First-principles data

## monoclinic Hg₂SbTe in C2/m, no. 12
DFT-r2SCAN results
density: 7.41 g/cm³
energy above the convex hull of competing phases: 51 meV atom⁻¹
cohesive energy Ec: 1.48 eV atom⁻¹
total DOS at the Fermi energy: 0.041 per eV per atom

## tetragonal GdPt₂Si₂ in P4/nmm, no. 129
DFT-PBE results
largest atom-resolved magnetic moment: 6.97 μB
saturation magnetization: 0.00 T
spin polarization ratio at the Fermi energy (absolute value): 0.0 %
magnetic energy difference ΔE = E_other − EFM (lowest-energy other order): -5 meV per magnetic atom